Calculated properties

1. silicon dangling bond back-bonded to one silicon and two germanium atoms near the interface of HfO₂/SiO₂ on Si₀.₇₅Ge₀.₂₅(001) biaxially strained to match silicon, 0.6 Å into the Si0.75Ge0.25 from interface 4, the lower (001) face of Si0.75Ge0.25 against SiO2, total charge 0, reaction: Si-H + HF → Si-F + H2: r²SCAN (remark: one path at one site in one model; the products have a lower arrangement; not checked against measurements) ΔE of the final state (reference: passivated site alone at q = 0 and free HF) -0.41 eV